Calculated properties

K4Dy3BiS8 (R-3m) / r²SCAN with the gap of HSE06, with independent particles / k (film, λ = 193 nm): 1.25 / n (film, λ = 193 nm): 1.85
Cu3Ta7O19 (P63/m) / r²SCAN+U with the gap of HSE06, with independent particles / k (film, λ = 193 nm): 1.40 / n (film, λ = 193 nm): 2.30
Mg3GaN3 (R3m) / r²SCAN with the gap of HSE06, with independent particles / k (film, λ = 193 nm): 1.08 / n (film, λ = 193 nm): 2.42
ScW2B4 (Immm) / r²SCAN, with independent particles / k (film, λ = 193 nm): 2.32 / n (film, λ = 193 nm): 1.89 / thickness giving an optical density (OD) of 3 at a wavelength of 193 nm: 46 nm
SrLaNiH5 (P21/c) / r²SCAN with the gap of HSE06, with independent particles / k (film, λ = 193 nm): 1.19 / n (film, λ = 193 nm): 2.02
MgAu2O4 (I41) / r²SCAN with the gap of HSE06, with independent particles / k (film, λ = 193 nm): 1.39 / n (film, λ = 193 nm): 2.04
WCo6Ga (Fm-3m) / r²SCAN, with independent particles / k (film, λ = 193 nm): 2.09 / n (film, λ = 193 nm): 1.50 / thickness giving an optical density (OD) of 3 at a wavelength of 193 nm: 52 nm
NaGe3N4 (Aea2) / r²SCAN+rVV10 with the gap of HSE06, with independent particles / k (film, λ = 193 nm): 0.92 / n (film, λ = 193 nm): 2.49
TaIr (P4/mmm) / r²SCAN, with independent particles / k (film, λ = 193 nm): 2.73 / n (film, λ = 193 nm): 2.16 / thickness giving an optical density (OD) of 3 at a wavelength of 193 nm: 38 nm
ordered Ta0.5Nb0.5O (R-3m) / r²SCAN, with independent particles / k (film, λ = 193 nm): 1.67 / n (film, λ = 193 nm): 1.71 / thickness giving an optical density (OD) of 3 at a wavelength of 193 nm: 65 nm
Zr3O (P6322) / r²SCAN, with independent particles / k (film, λ = 193 nm): 2.05 / n (film, λ = 193 nm): 1.19 / thickness giving an optical density (OD) of 3 at a wavelength of 193 nm: 54 nm
YBiCl6 (R3) / r²SCAN with the gap of HSE06, with independent particles / k (film, λ = 193 nm): 1.06 / n (film, λ = 193 nm): 2.26